| formula | case | functional | remark | result |
|---|---|---|---|---|
| TiN (100), bare | bis(ethylcyclopentadienyl)ruthenium adsorbed on a full inhibitor layer of 1,3-dimethylimidazol-2-ylidene (bound by IMe → C5H7N2* + ½ H2; 3.4 per nm²), lateral cell area 1.78 nm², under 10 Pa of gas | transition-state theory on optB88-vdW//r2SCAN+rVV10 | not checked against measurements; its electronic state is in doubt; with estimated vibrations | log10 of the equilibrium fractional coverage by the intact molecule at 250 °C, ignoring reactions -5.8 |
| amorphous SiO₂ film surface with an areal OH density of 4.1/nm² | tetrakis(dimethylamido)hafnium adsorbed on a full inhibitor layer of (3-aminopropyl)triethoxysilane (bound by APTES + H* → SiC7H18NO2* + C2H6O; 1.4 per nm²), lateral cell area 1.45 nm², under 10 Pa of gas | transition-state theory on rev-vdW-DF2//r2SCAN+rVV10 | not checked against measurements; one patch of a glass that a learned potential made; the slab has a lower form; with estimated vibrations | log10 of the equilibrium fractional coverage by the intact molecule at 250 °C, ignoring reactions -10.4 |
| amorphous Si3N4 with 4.3 NH2 and 4.3 NH per nm² | WF6 adsorbed on a full inhibitor layer of acetic acid (bound by AcOH + NH2* → C2H3O2* + NH3; 4.3 per nm²), less one molecule per cell,, 1.16 nm² cell, gas at 10 Pa | transition-state theory on optB88-vdW//r2SCAN+rVV10 | not checked against measurements; one patch of a glass that a learned potential made; the slab has a lower form; with estimated vibrations | log10 of the equilibrium fractional coverage by the intact molecule at 400 °C, ignoring reactions -8.0 |
| bare (110) face of tungsten | tricarbonyl(trimethylenemethane)ruthenium adsorbed on a full inhibitor layer of butylphosphonic acid (bound by BuPO3H2 → PC4H10O3* + ½ H2; 5.4 per nm²), lateral cell area 1.48 nm², under 10 Pa of gas | transition-state theory on rev-vdW-DF2//r2SCAN+rVV10 | not checked against measurements; with estimated vibrations | log10 of the equilibrium fractional coverage by the intact molecule at 250 °C, ignoring reactions -11.0 |
| amorphous Al₂O₃ film surface with an areal OH density of 7.2/nm² | trimethylaluminium adsorbed on a full inhibitor layer of aniline (bound by aniline + OH* → C6H6N* + H2O; 4.5 per nm²), lateral cell area 1.11 nm², under 10 Pa of gas | transition-state theory on r2SCAN+rVV10 | not checked against measurements; one patch of a glass that a learned potential made; the slab has a lower form; with estimated vibrations | log10 of the equilibrium fractional coverage by the intact molecule at 250 °C, ignoring reactions -12.2 |
| bare (0001) face of ruthenium | bis(ethylcyclopentadienyl)ruthenium adsorbed on a full inhibitor layer of isopropanol (bound by iPrOH → C3H7O* + ½ H2; 3.8 per nm²), lateral cell area 1.57 nm², under 10 Pa of gas | transition-state theory on r2SCAN+rVV10 | not checked against measurements; with estimated vibrations | log10 of the equilibrium fractional coverage by the intact molecule at 250 °C, ignoring reactions -9.0 |